DFT results

Crystal & Symmetry & Case & Method & Result \\
\hline
Zr10MoW & P-1 & - & PET-OMat-S (machine-learned potential) & transverse elastic wave velocity in the polycrystal 1.756 km/s; Debye characteristic temperature from elastic data 210.8 K \\
strontium orthogermanate & Fddd & - & r²SCAN+D3(BJ) & theoretical VBM–CBM gap 4.2 eV \\
CdZn$_{6}$Se$_{3}$Te$_{4}$ & R3m & point defect Te$_{Se}^{×}$ (site 1 of 3), pure-element reservoirs, 42-atom supercell & SevenNet-l3i5 (machine-learned potential) & E$_{f}$ 0.4 eV \\
Cd$_{4}$As$_{5}$P$_{3}$ & P1 & - & DFT-HSE06 & ΔH$_{mix}$ relative to CdP$_{2}$ (Pna21) and CdAs$_{2}$ (Pna21) 21.09 meV/atom \\